First-principles data

rutile germanium dioxide [P4_2/mnm], diffusion of the Nb_Ge-V_Ge complex, path: the lowest for long-range travel along one line, charge -3
functional: r2SCAN
remark: a rival form or path lies close; not checked against measurements
activation energy for migration under hydrostatic strain, volume change -1.5%: 4.420 eV
activation energy for migration under hydrostatic strain, volume change +1.5%: 4.072 eV
hopping barrier for (001) biaxial strain of -2%: 4.530 eV
hopping barrier for (001) biaxial strain of +2%: 3.868 eV
migration energy at -1% strain under uniaxial stress along [100], most favorable orientation: 4.285 eV
migration energy at +1% strain under uniaxial stress along [100], most favorable orientation: 4.192 eV

indium phosphide, interstitial nickel diffusion, path: the lowest for long-range travel, charge 0
functional: r2SCAN
remark: this method missed its lab check
activation energy for migration under hydrostatic strain, volume change -1.5%: 0.747 eV
activation energy for migration under hydrostatic strain, volume change +1.5%: 0.757 eV
Em at -2% biaxial (001) in-plane strain, most favourable orientation: 0.741 eV
Em at +2% biaxial (001) in-plane strain, most favourable orientation: 0.748 eV
migration energy at -1% strain under uniaxial stress along [110], most favorable orientation: 0.740 eV
migration energy at +1% strain under uniaxial stress along [110], most favorable orientation: 0.742 eV

bcc tantalum, diffusion of the Ge_Ta-V_Ta complex, path: the lowest for long-range travel
functional: PBEsol
remark: this method missed its lab check
activation energy for migration under hydrostatic strain, volume change -1.5%: 0.833 eV
activation energy for migration under hydrostatic strain, volume change +1.5%: 0.816 eV
Em at -2% biaxial (110) in-plane strain, most favourable orientation: 0.746 eV
Em at +2% biaxial (110) in-plane strain, most favourable orientation: 0.711 eV
migration energy at -1% strain under uniaxial stress along [100], most favorable orientation: 0.826 eV
migration energy at +1% strain under uniaxial stress along [100], most favorable orientation: 0.827 eV